First-principles data

rev-vdW-DF2 run on Ge₂PbC₃ (space group P3m1, trigonal), free-standing 2D crystal, 2 layers (remark: doubtful) finished: work function φ = 4.25 eV